polar orthorhombic (Pca21) Hf0.5Zr0.5O2 with Ba on 3.12% of the cation sites and compensating vacancies on 1.56% of the O sites, (111) film at +3% biaxial strain, one quasi-random Zr16Hf15BaO63 cell, uniform polarization reversal with the polar and spacer layers swapping roles | r2SCAN (remark: not checked against measurements) | ferroelectric switching energy barrier 32.6 meV per formula unit | ΔE(reversed − initial), same dopant site occupancy 10.3 meV per formula unit | spontaneous polarisation along c, taken as half the switched charge 36.9 μC cm⁻²